TiPt6Ga (P4/mmm), interstitial Si | DFT-r2SCAN (remark: with the framework broken) | single-atom silicon binding energy in the host -1.62 eV
rhombohedral Zr6ON (R32), Si interstitial | DFT-r2SCAN | single-atom silicon binding energy in the host -0.50 eV | partial atomic volume of a single added Si atom 17.3 Å^3 | net spin moment change of the simulation cell after inserting one silicon atom 0.00 μB
orthorhombic Y8Si11 (Imm2), interstitial Si | DFT-r2SCAN (remark: with the framework broken) | single-atom silicon binding energy in the host -0.09 eV
NdPdP (P63/mmc), interstitial Si | DFT-r2SCAN (remark: 4f moments left out) | single-atom silicon binding energy in the host -1.46 eV | partial atomic volume of a single added Si atom 17.4 Å^3 | net spin moment change of the simulation cell after inserting one silicon atom 0.00 μB
MAX-phase Zr2InN, Si interstitial | DFT-r2SCAN | single-atom silicon binding energy in the host -2.05 eV | partial atomic volume of a single added Si atom 9.3 Å^3 | net spin moment change of the simulation cell after inserting one silicon atom 0.00 μB
rhombohedral MgZr2N (R-3m), Si interstitial | DFT-r2SCAN | single-atom silicon binding energy in the host 0.20 eV | partial atomic volume of a single added Si atom 8.4 Å^3 | net spin moment change of the simulation cell after inserting one silicon atom 0.00 μB
hexagonal IrZn15 (P-6m2), Si interstitial | DFT-r2SCAN (remark: for that concentration alone, with the framework broken) | single-atom silicon binding energy in the host -1.34 eV
orthorhombic Zr2BN (Cmcm), Si interstitial | DFT-r2SCAN (remark: with one B atom pushed out of its site, with the framework broken) | single-atom silicon binding energy in the host -1.57 eV
orthorhombic ZrTiN (Pmmn), Si interstitial | DFT-r2SCAN | single-atom silicon binding energy in the host -0.40 eV | partial atomic volume of a single added Si atom 19.2 Å^3 | net spin moment change of the simulation cell after inserting one silicon atom 0.00 μB
rhombohedral Mo3C2 (R-3c), Si interstitial | DFT-r2SCAN | single-atom silicon binding energy in the host -2.87 eV | partial atomic volume of a single added Si atom 12.6 Å^3 | net spin moment change of the simulation cell after inserting one silicon atom 0.00 μB
ZrSi2-type hafnium disilicide, interstitial Si | DFT-r2SCAN | single-atom silicon binding energy in the host -3.68 eV | partial atomic volume of a single added Si atom 14.5 Å^3 | net spin moment change of the simulation cell after inserting one silicon atom 0.00 μB
rhombohedral Sc2AsS (R-3m), Si interstitial | DFT-r2SCAN (remark: with one S atom pushed out of its site) | single-atom silicon binding energy in the host -4.09 eV | partial atomic volume of a single added Si atom 35.6 Å^3
rhombohedral Hf2Al4C5 (R-3m), Si interstitial | DFT-r2SCAN | single-atom silicon binding energy in the host -0.97 eV | partial atomic volume of a single added Si atom 6.8 Å^3 | net spin moment change of the simulation cell after inserting one silicon atom 0.00 μB
CaCu6O8 (Fm-3m), interstitial Si | DFT-r2SCAN | single-atom silicon binding energy in the host 5.65 eV | partial atomic volume of a single added Si atom 43.4 Å^3 | net spin moment change of the simulation cell after inserting one silicon atom -1.63 μB
β-cadmium diphosphide, Si interstitial | DFT-r2SCAN | single-atom silicon binding energy in the host -2.99 eV | partial atomic volume of a single added Si atom 24.9 Å^3 | net spin moment change of the simulation cell after inserting one silicon atom 0.00 μB
hexagonal WCo7 (P-6m2), Si interstitial | DFT-r2SCAN (remark: with one W atom pushed out of its site, with the framework broken) | single-atom silicon binding energy in the host -0.94 eV